{"formula": "HfSn2SiO8", "sg": "Pmmm", "xc": "r2SCAN-L", "remark": "doubtful: it includes the strain energy of another functional's geometry", "total-energy difference E − E(ordered Immm) [meV/atom]": 61.88}